Computed values

Within MACE-MPA-0 (machine-learned potential), a neutral Se-on-Hg antisite in Cd2Hg2SeTe3 (space group Amm2) (32-atom cell, from the pure elements) is found to have an E$_{form}$ of 1.30 eV.
Within PBEsol, the point defect $\mathrm{O_{N}}$ (next to 4 Cr, 1 Ti and 1 Zr) in CrTiZrN$_{3}$ (chromium titanium zirconium nitride) (space group I4mm, no. 107) (1/15 substitution) is found to have a substitution energy E$_{sub}$ of -1.53 eV.
Nb$_{3}$Ge (niobium germanide) (space group Cmcm, no. 63) was studied in LDA, where its density of states within about 0.4 eV of the Fermi energy equals 0.700 states/eV per atom.
Within PBEsol, a (0001)-oriented surface of RhPt$_{3}$Sb$_{8}$ (rhodium platinum antimonide) (space group R$\bar{3}$, no. 148) (7.4 Å thick layer) is found to have a density of states within about 0.2 eV of the Fermi energy of 0.609 states/eV per atom.
Within MACE-MPA-0 (machine-learned potential), a (10$\bar{1}$0)-oriented surface of Gd-Pt-In compound GdPt$_{2}$In (space group P6$_{3}$/mmc, no. 194) (11.8 Å thick layer) is found to have a γ$_{surf}$ of 1.48 J/m2.
The (001) surface of K2TlBr3 (space group Immm) (20.9 Å film) was studied in LDA, where its CBM depth below vacuum equals 1.92 eV.
Within r2SCAN, a (001)-oriented surface of Zr-Pd-Au compound Zr$_{2}$Pd$_{2}$Au (space group Cmcm, no. 63) (7.3 Å thick layer) is found to have a density of states within about 0.2 eV of the Fermi energy of 0.699 states/eV per atom.
A 2D sheet of Hg$_{4}$TeSO$_{8}$ (space group P2, no. 3) (1-layer slab) was studied in rev-vdW-DF2, where its calculated E$_{g}$ (direct) equals 2.142 eV.
TiWRu$_{3}$Co$_{2}$Ni (space group I2$_{1}$2$_{1}$2$_{1}$, no. 24) was studied in r2SCAN, where its density of states within about 0.4 eV of the Fermi energy equals 0.926 states/eV per atom and its enthalpy of mixing ΔH$_{mix}$ from the P$\bar{4}$m2 end members TiWRu$_{3}$Co$_{3}$ and TiWRu$_{3}$Ni$_{3}$ equals -3.198 meV atom⁻¹.
ScNbO$_{4}$ (scandium niobium oxide) (space group C2/c, no. 15) was studied in HSE06, where its unit cell dimension a equals 6.803 Å, its length of lattice vector b equals 10.57 Å, its lattice constant c equals 4.932 Å, its density equals 5.115 g/cm^3, its mean nearest-neighbor separation equals 1.919 Å and its β (conventional cell) equals 132.3 °.
Within HSE06, the point defect $\mathrm{Sb_{As}}$ (site 3 of 3) in Sr$_{2}$PdNi$_{3}$As$_{4}$ (strontium palladium nickel arsenide) (space group P$\bar{4}$m2, no. 115) (doped with 5% antimony) is found to have a density of states within about 0.4 eV of the Fermi energy of 0.398 states/eV per atom.
The (010) surface of Ag2TeS2Se (space group Cmc21) (12.6 Å film) was studied in HSE06, where its CBM depth below vacuum equals 4.03 eV.